First-principles data

Q: What does r2SCAN+rVV10 give for the etch step (*Ge)GeF3 + HCl(g) → *GeH + GeClF3(g) (HCl breaking the last Ge-Ge back bond; once the site has reacted with 2 HF) on H-covered Ge(111) with one adatom bound to each topmost Ge (simulation cell of 1.25 nm²) (remark: this method missed its lab check on barriers; may include the relief of strain in an etched pit)?
A: The backward barrier from the surface-bound products is 1.76 eV.

Task: estimate the transition-state theory on HSE06//r2SCAN+rVV10 with r2SCAN+rVV10's prefactor result for a single Cr adatom on monolayer WS2 (remark: the same calculation in r2SCAN+rVV10 missed its lab check on barriers).
Answer: surface-diffusion hop rate per path, lowest-barrier direction, 25 °C 1.8e+11 s⁻¹

Q: What does r2SCAN+rVV10 give for a single Co adatom on α-cristobalite SiO2(101) with 4.9 single silanols per nm² (unreacted with the surface) (remark: this method missed its lab check)?
A: The single-atom adsorption strength relative to the gas-phase atom (higher = more strongly bound) is 0.84 eV.

Task: estimate the LAK on r2SCAN geometries result for an O atom (bonded to 2 In and 1 Ga; to 3 In and 1 Ga without the defect; 2.20 Å from the defect) at an O vacancy (charge +2; the missing O was bonded to 1 In and 2 Ga; nearest metals Ga at 2.4 Å, In at 2.5 Å, Ga at 2.5 Å, In at 3.1 Å and Ga at 3.6 Å) in a-InGaO (In:Ga = 1:2) (remark: such values missed their lab check; a learned potential made the glass; includes a lasting rearrangement of the glass).
Answer: ¹⁷O quadrupole coupling constant (C_Q) 5.18 MHz

Task: estimate the r2SCAN molecular dynamics result for one impact of a neutral 25 eV H atom on F-bearing amorphous Al2O3, rearranged (projectile launched perpendicular to the surface, aimed to miss fluorine at height 0.7 Å by 1.32 Å and aluminum at depth 0.5 Å by 1.45 Å, 0 K substrate, negative depths lie above the highest host atom) (remark: one trajectory, not a mean; a learned potential made the glass).
Answer: potential energy gained by the system at time 5.7 fs 3.82 eV, potential energy gained by the system at time 6.5 fs 12.67 eV, potential energy gained by the system at time 10.3 fs 4.02 eV, potential energy gained by the system at time 13.4 fs 1.87 eV, potential energy gained by the system at time 16.4 fs 2.20 eV and potential energy gained by the system at time 20.3 fs 1.91 eV

Q: What does RPBE//r2SCAN+rVV10 give for the reaction Hf(NH2)3* + Cl* → Hf vacancy + HfCl(NH2)3(g) at a top Hf atom (originally bonded to 4 O and 3 Cl) on chlorinated (-111)-oriented slab of monoclinic HfO2 with 9.2 × 10¹⁴ chlorine atoms per cm² (surface area of 1.31 nm² per cell) (remark: not checked against measurements; includes the strain of a crowded layer; may include a rearrangement of the surface)?
A: The desorption energy of the etching product is 1.39 eV.

Q: What does ωB97M-V/SMD//B3LYP-D4 give for the aqueous cleavage of the Si-Si bond of Si(OH)3-Si(OH)3 (a cluster model of silicon) by OH⁻ (3 further explicit waters, etchant at 1 mol/L, associative path) (remark: this method missed its lab check; B3LYP-D4 and ωB97M-V disagree, so the saddle may be misplaced)?
A: The free energy of activation ΔG_act (25 °C, max. rise from reactants or any prior minimum) is 47.2 kJ/mol, the log10 of the per-bond transition state theory rate in s⁻¹ at 25 °C in 1 M etchant is 4.5 and the decimal logarithm of the second-order Eyring rate coefficient per bond in dm³ mol⁻¹ s⁻¹ at 25 °C and infinite dilution is 8.0.

Q: What does DFT (r2SCAN) give for nitrogen-substituted ZrO2 in the antipolar orthorhombic Pbca structure (3.12% of anion sites substituted, compensating vacancies on 1.56% of oxygen sites) (pseudomorphic to the polar phase's (001) plane biaxially strained by -2%, adopting its own minimum-energy orientation, Zr32O61N2 cell) (remark: not checked against measurements)?
A: The pseudocubic short-axis length is 4.973 angstrom, the middle pseudocubic lattice parameter is 5.176 angstrom and the length of the longest pseudocubic cell edge is 5.281 angstrom.

Task: estimate the hybrid DFT (HSE06) result for a Ga vacancy near the Al2O3/As-terminated In0.5Ga0.5As(001) interface (5.4 Å into the In0.5Ga0.5As from interface 1, the upper As-terminated (001) face of In0.5Ga0.5As against Al2O3, at a site bonded to 4 As, Fermi level at the VBM of In0.5Ga0.5As, against α-Ga) (remark: one site in one model; a hybrid's energy for a metal is a doubtful reference; not checked against measurements).
Answer: ΔH_f (q = -2) 4.09 eV and ΔH_f (q = -3) 4.62 eV

Q: What does PBE0-D3(BJ)/SMD//B3LYP-D4 give for aqueous H2O attack, assisted by H3PO4, on the Si-O bond of the Si(C2H5)(CH3)2-OSiH3 cluster (silylated oxide or low-k film model) (extra explicit H2O: 3, etchant: 1 mol/L, pathway: direct, no adduct) (remark: this method missed its lab check)?
A: The free energy of activation ΔG_act (25 °C, max. rise from reactants or any prior minimum) is 102.2 kJ/mol and the log10 of the per-bond transition state theory rate in s⁻¹ at 25 °C in 1 M etchant is -5.1.

Task: estimate the HSE06 on r2SCAN+rVV10 geometries result for wurtzite GaN with Mg on 4.17% of the cation sites and Ta on 2.08% of the cation sites (stress-free, one quasi-random Ga45Mg2TaN48 cell, lowest unconstrained path found for polarization reversal in 48 formula units).
Answer: calculated E_g (at the transition state) 2.99 eV

Q: What does transition-state theory on r2SCAN+rVV10 give for the reaction GaCl3(g) → GaCl2* + Cl* (dissociative adsorption; GaCl2 goes to the P atom and Cl to the In atom) at two bonded surface atoms (bare In and bare P) on clean InP(111)A-(2×2) surface (A = 1.80 nm² per surface cell) (remark: this method missed its lab check on barriers)?
A: The log10 k (s⁻¹) for barrier crossing from the adsorbed state, 400 °C is 11.5, the log10 k (s⁻¹) for barrier crossing from the adsorbed state, 550 °C is 11.7 and the log10 k (s⁻¹) for barrier crossing from the adsorbed state, 700 °C is 11.8.